The (110) face of Li2Sr3Sn5 [P4/mbm] was studied in RPBE, where its adsorption energy of N by RPBE equals 0.57 eV. Within HSE06 with spin-orbit coupling where it matters, at 300 K, orthorhombic praseodymium gallate (remark: without spin-orbit coupling) is found to have a density-of-states mass of the electrons in HSE06 of 0.44 mₑ. Within HSEsol, ordered In0.2Al0.8Sb [Imm2] is found to have a calculated band gap of 1.55 eV. Within r²SCAN, Ti2VC3 [P-3m1] is found to have a mean surface energy of the equilibrium shape of 1.542 J/m², a share of the equilibrium shape on its main form of face of 100 %, a flatness of the equilibrium shape of 1, an elongation of the equilibrium shape of 1, a sphericity of the equilibrium shape of 0.81 and a formation energy of a 5 nm particle of -0.702 eV per atom. Within r2SCAN+rVV10, YZrGe [P4/nmm] is found to have a volume of 23.0 Å³ per atom. TiSn4O10 [P-1] was studied in an optimally tuned hybrid (PBE-based), where its tuned share of exact exchange at short range equals 24.1 % and its spread of the Wannier function that it's tuned on equals 0.93 Å². The (11-20) face of Chevrel-phase AgMo6Se8 was studied in r²SCAN, where its work function equals 5.33 eV. A silicon self-interstitial in α-strontium metasilicate was studied in r²SCAN (remark: with the framework broken), where its binding energy of one added Si atom equals -4.06 eV. Ca7ZnV8O16 [C2/m] was studied in r²SCAN, where its volume equals 11.3 Å³ per atom. Within r2SCAN+rVV10, the (11-1) face of Cd3Ga2Te6 [C2] is found to have a surface energy of 0.46 J/m². The (112) face of AgZnInSe3 [Cm] was studied in r2SCAN+rVV10, where its surface energy equals 0.49 J/m². Yb(NO3)3 [P21/c] was studied in r²SCAN, where its volume equals 12.5 Å³ per atom. Sc3Tl [P63/mmc] was studied in r²SCAN, where its bulk modulus equals 68 GPa. MgHg2Te3 [Cc] (temperature: 300, doping: 20) was studied in r²SCAN, where its ratio of the best axis's peak power factor with electrons at 300 K to the worst axis's at that doping equals 1.1, its complexity factor with 10²⁰ holes per cm³ at 300 K equals 1.7 and its ratio of the best axis's peak power factor with holes at 300 K to the worst axis's at that doping equals 1.0. FeGe8As7Te20 [Cm] was studied in r2SCAN+rVV10, where its shear modulus equals 23 GPa and its Young's modulus equals 57 GPa. ScInS3 [Fddd] was studied in r²SCAN, where its density equals 3.79 g/cm³, its energy above competing phases equals 63 meV/atom and its cohesive energy equals 4.46 eV/atom. Sr5P8 [C2/m] was studied in HSE06, where its calculated least direct gap equals 1.93 eV and its calculated band gap with spin-orbit coupling equals 1.83 eV. SrCaGe [Pnma] (temperature: 300, doping: 20) was studied in r2SCAN's bands with HSE06's correction to the gap (with spin-orbit coupling), where its calculated band gap with spin-orbit coupling, negative for an overlap equals 0.85 eV. Within r²SCAN, cubic iron diselenide is found to have a shear modulus of 108 GPa and a Young's modulus of 251 GPa. A neutral O vacancy in Co2As2O7 [P21/c] (O-rich) was studied in r2SCAN+U, where its formation energy equals 2.26 eV. Cu5FeO8 [F-43m] was studied in r2SCAN+U, where its bulk modulus equals 190 GPa. Within r2SCAN+rVV10, ordered Sc4.5In1.5N [P4/mmm] is found to have a volume of 19.1 Å³ per atom. Within HSE06, ordered In1.75Ga0.25Se5 [Cm] is found to have a calculated band gap with spin-orbit coupling of 1.69 eV. Ca5Pt3 [I4/mcm] was studied in r2SCAN+rVV10, where its density equals 6.85 g/cm³, its energy above competing phases equals 25 meV/atom, its cohesive energy equals 4.49 eV/atom and its states at Fermi level equals 0.30 per eV per atom.